First-principles data

We ran PBE0 on KSc2F7 (Cmmm) and found that its calculated least direct gap is 9.11 eV, its density is 3.08 g/cm³ and its energy above competing phases is 4 meV/atom.
We ran DFT-PBE on NdOs2Si2 (I4/mmm) and found that its formation energy is -0.68 eV/atom.
When Zn4TlAs3 (R-3m) is calculated with r2SCAN+rVV10, the formation energy is -0.17 eV/atom.
When NaScAs2O7 (C2) is calculated with DFT-r2SCAN, the formation energy is -2.12 eV/atom.
We ran r2SCAN+U on Fe2OF4 (P-1) and found that its net magnetic moment is 0.00 μB/atom.
When Li2MgSn (P6_3/mmc) is calculated with DFT-PBE, the volume is 21.9 Å³/atom.
When ThV2O7 (P63/mmc) is calculated with DFT-PBE, the density is 3.18 g/cm³, the energy above competing phases is -18 meV/atom and the cohesive energy is 6.76 eV/atom. As measured, ThV2O7 (β, Pnnm) has a density of 5.15 g/cm³.
When Fe3Br2Cl4 (P31m) is calculated with r2SCAN+rVV10, the calculated band gap is 1.18 eV.
We ran r2SCAN+rVV10 on tetragonal perovskite BiCoO3 and found that its largest atomic moment is 2.62 μB, its magnetisation is 0.00 T and its lead of parallel spins over the best other order is -205 meV per magnetic atom. Experiment gives it an ordered moment of 2.93 μB (tetragonal, for Co, 300 K).
When Hg2AuS2F (P2_1) is calculated with r2SCAN+D4, the volume is 21.6 Å³/atom.
When MgInAlTe4 (I-4) is calculated with HSEsol, the calculated band gap is 1.80 eV.
When KBiTi2O6 (Pmm2) is calculated with DFT-r2SCAN, the formation energy is -2.68 eV/atom.
When MnFe3VO8 (Cm) is calculated with DFT-r2SCAN, the largest atomic moment is 3.70 μB, the magnetisation is 0.00 T and the lead of parallel spins over the best other order is -218 meV per magnetic atom.
We ran DFT-PBE on C40 NbSi2 (P6_222) and found that its density is 5.60 g/cm³, its energy above competing phases is -190 meV/atom, its cohesive energy is 5.93 eV/atom and its states at Fermi level is 0.39 per eV per atom. In the lab, it shows a density of 5.7 g/cm³ (hexagonal, 298 K).
When NaYCu2O4 (Cmmm) is calculated with r2SCAN+rVV10, the net magnetic moment is 0.00 μB/atom.
We ran DFT-r2SCAN on Ni2Si (Pnma) and found that its mismatch between the filled Ni d states and palladium's is 0.28 eV.
We ran DFT-HSE06 on Nb4Te17I4 (C2/c) and found that its calculated band gap is 1.44 eV.
We ran DFT-HSE06 on scheelite-type SrMoO4 and found that its calculated least direct gap is 5.25 eV.
When RbVO3 (Pbcm) is calculated with DFT-r2SCAN, the formation energy is -2.54 eV/atom.
We ran DFT-r2SCAN on ordered Na0.4Li0.6BO2 (P2_1/c) and found that its energy above competing phases is 26 meV/atom.
We ran the Bethe-Salpeter equation (on r2SCAN's bands) on SrIF (P4/nmm) and found that its binding energy of the lowest singlet exciton by the Bethe-Salpeter equation is 0.623 eV, its height of the first bright exciton above the lowest singlet is 117 meV, its separation of the lowest singlet from the first that isn't dark is 117 meV, its total oscillator strength of the first bright exciton is 6.79 per nm³, its best-polarised oscillator strength of the first bright exciton is 10.2 per nm³ and its height of the lowest singlet exciton above the lowest triplet is 190.3 meV.
When MgIn2Se4 (I-42m) is calculated with r2SCAN+rVV10, the formation energy is -0.91 eV/atom.
When vacancy-ordered double perovskite Cs2WCl6 (Fm-3m) is calculated with DFT-PBE, the density is 3.69 g/cm³, the energy above competing phases is -32 meV/atom, the cohesive energy is 3.51 eV/atom and the states at Fermi level is 1.12 per eV per atom.
When Nb4Co8Al3Si (P4/mmm) is calculated with DFT-r2SCAN, the net magnetic moment is 0.56 μB/atom.
We ran DFT-r2SCAN on Ni7Be3Zn2 (P4/mmm) and found that its shear modulus is 94 GPa and its Young's modulus is 243 GPa.
When LiVF3 (Pnc2) is calculated with r2SCAN+rVV10, the volume is 10.2 Å³/atom.
When Li2HfN2 (R-3m) is calculated with DFT-r2SCAN, the volume is 10.2 Å³/atom.
When Cu3O4 (Pm-3n) is calculated with DFT-PBE, the density is 5.61 g/cm³, the energy above competing phases is 143 meV/atom, the cohesive energy is 3.66 eV/atom and the states at Fermi level is 0.63 per eV per atom.
We ran QSGW with the vertex on rock-salt CaO and found that its band gap by QSGW with the vertex is 7.32 eV and its least direct gap by QSGW with the vertex is 7.75 eV. Experiment gives CaO (Fm-3m) a band gap of 7.0 eV and a smallest direct gap of 6.88 eV (NaCl structure, 2 K, at X).
We ran a learned potential, on a structure that the potential relaxed and DFT didn't on Li3CoGeO5 (Cm) and found that its volume by a learned potential, on a structure that it relaxed and DFT didn't is 8.00 Å³ per atom, its formation energy by a learned potential, on a structure that it relaxed and DFT didn't is -2.018 eV per atom and its energy above rivals by a learned potential, on a structure that it relaxed and DFT didn't is 65 meV per atom.
We ran r2SCAN+U on BaLaFeO3 (R-3m) and found that its net magnetic moment is 0.00 μB/atom.
When Cs2TlGdO4 (R-3m) is calculated with DFT-r2SCAN, the calculated least direct gap is 1.52 eV.